Computed values

According to a calculation of masses (PBEsol's bands fitted to HSE06's, without spin-orbit coupling), barium hydride iodide (BaHI) [No. 129] (carriers: electrons) has a minimum same-k energy spacing from the lowest conduction band to the next near the conduction band minimum in HSE06 of 1.17 eV. At the HSE06 level, cubic trihafnium tetranitride (carriers: electrons) shows a minimum same-k energy spacing from the lowest conduction band to the next near the conduction band minimum in HSE06 of 0.00 eV and a HSE06 minimum same-k energy spacing from the lowest conduction band to the next near the conduction band minimum (up to 5 eV) of 0 eV. According to a calculation of masses (PBEsol's bands fitted to HSE06's, with spin-orbit coupling), ZnGe₄S₅ [No. 156] (carriers: electrons) has a minimum same-k energy spacing from the lowest conduction band to the next near the conduction band minimum in HSE06 of 0.76 eV and a HSE06 minimum same-k energy spacing from the lowest conduction band to the next near the conduction band minimum (up to 5 eV) of 0.76 eV. At the a calculation of masses (PBEsol's bands fitted to HSE06's, without spin-orbit coupling) level, β-NaFeO2-type magnesium silicon nitride (carriers: electrons) shows a minimum same-k energy spacing from the lowest conduction band to the next near the conduction band minimum in HSE06 of 1.06 eV. At the a calculation of masses (PBEsol's bands fitted to HSE06's, with spin-orbit coupling) level, chalcopyrite ZnSiAs2 [I-42d] (carriers: both) shows a minimum same-k energy spacing from the lowest conduction band to the next near the conduction band minimum in HSE06 of 0.17 eV, an average effective mass of holes with the HSE06 hybrid functional of 0.37 m_e, a hole mass mh along the lowest-mass direction with the HSE06 hybrid functional of 0.29 m_e, a largest eigenvalue of the HSE06 hole effective mass tensor of 0.42 m_e, a density of states effective mass of holes calculated with the HSE06 hybrid functional of 0.35 m_e and an assured m*_DOS,h (HSE06) of 0.35 m_e. At the a calculation of masses (PBEsol's bands fitted to HSE06's, without spin-orbit coupling) level, SrMg₅As₄ [No. 164] (carriers: electrons) shows a minimum same-k energy spacing from the lowest conduction band to the next near the conduction band minimum in HSE06 of 0.14 eV. At the a calculation of masses (PBEsol's bands fitted to HSE06's, with spin-orbit coupling) level, Sr3PbS4 [I4/mmm] (carriers: both) shows a minimum same-k energy spacing from the lowest conduction band to the next near the conduction band minimum in HSE06 of 1.25 eV, an average effective mass of holes with the HSE06 hybrid functional of 0.26 m_e, a hole mass mh along the lowest-mass direction with the HSE06 hybrid functional of 0.17 m_e, a largest eigenvalue of the HSE06 hole effective mass tensor of 17.07 m_e, a density of states effective mass of holes calculated with the HSE06 hybrid functional of 0.82 m_e and an assured m*_DOS,h (HSE06) of 0.82 m_e. At the HSE06 level, CaIn₂N₂ [No. 194] (carriers: both) shows a minimum same-k energy spacing from the lowest conduction band to the next near the conduction band minimum in HSE06 of 1.34 eV, a HSE06 minimum same-k energy spacing from the lowest conduction band to the next near the conduction band minimum (up to 5 eV) of 1.34 eV, a hole mass mh along the lowest-mass direction with the HSE06 hybrid functional of 0.17 m_e, a largest eigenvalue of the HSE06 hole effective mass tensor of 3.15 m_e, a density of states effective mass of holes calculated with the HSE06 hybrid functional of 2.06 m_e and an assured m*_DOS,h (HSE06) of 2.06 m_e.